Simulation summary

Calculations on Si0.65Sc0.25Ta0.1O1.925 glass with HSE06 (remark: a learned potential made the glass) yield a calculated E_g (with band tails) of 5.213 eV.
Calculations on silicon aluminum tantalum oxynitride glass (Al/(Si+Al+Ta) = 0.17, Ta/(Si+Al+Ta) = 0.14, N/(N+O) = 0.33) with HSE06 (remark: a learned potential made the glass) yield a calculated E_g (with band tails) of 3.643 eV.
With HSE06, we obtain for Si0.58Sr0.31Y0.11O1.635 glass (remark: a learned potential made the glass) a calculated E_g (with band tails) of 5.441 eV.
With HSE06, we obtain for Si0.69La0.31O1.845 glass (remark: a learned potential made the glass) a calculated E_g (with band tails) of 5.927 eV.